First-principles data

crystal, system, theory, remark, result
amorphous In-Ga-Zn-O (In:Ga:Zn = 3:1:1), "Ga atom (bonded to 5 O; to 6 O without the defect; 2.26 Å from the defect) at an O vacancy (charge 0; the missing O was bonded to 1 In and 2 Ga; nearest metals In at 1.4 Å, Ga at 1.8 Å, Ga at 2.3 Å, In at 3.5 Å and In at 3.5 Å)", r2SCAN, not checked against measurements; a learned potential made the glass; it may ionize in a larger cell; with the core hole its sign may differ, "Ga 1s BE shift (initial state only) vs. mean Ga BE of the defect-free film 0.01 eV; Ga 1s BE shift (initial state only, same atom, defective minus pristine) 0.33 eV"
AsH₃ adsorbed on the bare (111) facet of Ni, "coverage 1.20 per nm², reacted: split into As (on Ni) and 3 × H (on Ni), 3 As-H bonds opened", RPBE, the same calculation in r2SCAN+rVV10 missed its lab check; other products may be lower, adsorption energy of the reacted state relative to the gas-phase molecule (negative if exothermic) -2.71 eV
w-aluminium nitride, "Li-Li pair (Li_{Al}–Li_{Al}), charge -1, spin 1/2, about C1 symmetry, nucleus: N with 4 Al at 1.88 to 1.90 Å, 3.48 Å from the atom with the most spin", HSE06, the ground state is unsure, p-projected spin magnetization within the atom's PAW sphere 0.016 electrons
reaction MoCp(CO)2(NO)* + O* → Mo(CO)2(NO)* + cyclo[CH(O)CHCHCHCH]* on Mo(321) precovered with 10.8 O per nm², 1.67 nm² cell, optB88-vdW//rev-vdW-DF2, "the same calculation in rev-vdW-DF2 missed its lab check on clean surfaces' barriers; the surface itself rearranges; the layer rearranges into a higher form than its reference, and a lower one may exist; only an estimate, as no saddle converged", reaction barrier referenced to the separately adsorbed reactants 5.49 eV